Formula	Space group	System	Method	Work function [eV]
Ti<sub>2</sub>WB<sub>2</sub>	-	thin film exposing the (100) face, thickness ≈ 9 Å, indices referred to the ordered cell, Zr substituted for the outermost Ti	optB86b-vdW	3.63
NbMoGe4	C2/m	(100) surface, 12.5 Å film	SCAN+rVV10	4.39
rhombohedral Ti<sub>7</sub>Cr<sub>6</sub>	R-3m	(10-11) surface, 8.2 Å thick film	HSE	3.70
orthorhombic ScIrGa	Pnma	(100) surface, 6.3 Å thick film	HSE	3.13